DFT results

[r2SCAN] SrB₂MnO₆ [R3̄], S on the O site, site fraction 1/24: unit-cell parameter a = 4.821 Å, lattice constant c = 16.61 Å, average distance from the dopant atom to the nearest neighboring atom = 1.821 Å, lattice volume change on a per-atom basis = 3.326 %
[r2SCAN] Ta₃TiC₄, (112̄0) thin film, ~8 Å thick ({110} of the parent cubic lattice): work function Φ = 3.9 eV
[BLYP] Co₃Si [I4/mmm]: net magnetic moment μ = 0.6 μ_B/atom
[MACE-MPA-0 (machine-learned potential)] CaPbBi₂As₂O₁₂ [C2]: atomic volume = 14 Å³ per atom
[OFR2] Pd2NiAu3Sn6 [C2/m] (remark: doubtful: it includes the strain energy of another functional's geometry): ΔHf = -0.3 eV/atom
[EAM (force field)] FeCo₃Ni₂ [P1̄]: atomic volume = 11 Å³ per atom
[HSE06] Cu₂BiInSe₄ [I4̄2m], neutral Se vacancy defect, supercell size: 32 atoms, reference: pure elements (remark: doubtful: it includes the strain energy of another functional's geometry): formation enthalpy = 1.7 eV
[HSE06] AlCu, (010) thin film, slab thickness of about 8 Å, surface indexed in the ordered cell: theoretical band gap Eg = 0.0 eV
[HSE06] La₂TiIr₄Ge₃ [C222], Co on the Ir site (site 1 of 3), site fraction 1/12 (remark: doubtful: it includes the strain energy of another functional's geometry): substitution energy = 1.5 eV
[LAK] β′-Mg₉Si₅, Mo on the Mg site (11-fold site), site fraction 1/18: DOS within ~0.4 eV of EF = 0.226 states/eV per atom
[r2SCAN] CrRu₅Si₄ [P4/mmm], (1 1 0) face, d_slab = 8.2 Å (remark: not the ground state): net magnetic moment μ = 0.2 μ_B/atom
[TM] PdAgZn₂ [Fm3̄m], (1 1 0) face, d_slab = 6.5 Å: DOS within ~0.2 eV of EF = 0.396 states/eV per atom